rev-vdW-DF2 gives Li2PtS2 (space group Cmc21) a volume of 16.3 Å³/atom. r2SCAN predicts that Ca2PbZrO6 (space group R-3) has a volume of 14.1 Å³/atom. r2SCAN+U gives SrNiO3 (space group R-3m) a volume of 11.6 Å³/atom. r2SCAN+rVV10 gives CdZnSb2 (space group P212121) a volume of 26.4 Å³/atom. r2SCAN gives Sr2TaO3N (space group Imm2) a volume of 14.8 Å³/atom. PBEsol gives KS9 (space group C2) a volume of 30.4 Å³/atom. r2SCAN gives LaWO4Cl (space group P21/c) a volume of 16.2 Å³/atom. r2SCAN+rVV10 predicts that InAl2As3 (space group I-4m2) has a volume of 24.4 Å³/atom.